Computed values

HSE06 run on Sn4BiP2 [C2/m] finished: electronic density of states near the Fermi level (within about 0.4 eV) = 0.358 states/eV per atom